Calculated properties

- GaSe2 [P1]: HSE06 theoretical direct band gap 1.568 eV, arithmetic mean of the Voigt and Reuss shear moduli 12.61 GPa, Hill-averaged Young's modulus 31.29 GPa, isotropic Poisson ratio (VRH) 0.240, aggregate compressional wave velocity V_P 2.801 km/s, polycrystalline shear wave velocity 1.638 km/s
- Fe6CSi2 [P-62m], spins ferromagnetic: HSE06 atomic volume 10.9 Å3/atom
- NiTlSe [C2/m, monoclinic]: OFR2 average DOS within approximately ±0.2 eV of the Fermi level 0.301 states/eV per atom
- Cu2HgSiS4 [I-42m, tetragonal]: PBEsol median energy of optical transitions 4.117 eV
- calcium-ferrite-type CaGa2O4: evGW0@r2SCAN theoretical E_gap 5.61 eV
- Hf5Zn3 [P4/mmm, tetragonal]: PBEsol atomic volume 18.6 Å3/atom
- HfGeO4 [I-4m2, tetragonal], lattice parameters set to TiGeO4 values: HSE06 bulk modulus 308 GPa; vs observed: unstrained HfGeO4 (I41/a): bulk modulus 242 GPa
- CrPt5 [P4/mmm, tetragonal]: PBEsol length of lattice vector a 2.709 angstrom, lattice parameter c 11.78 angstrom, calculated density 19.73 g/cm^3, mean NN distance 2.657 angstrom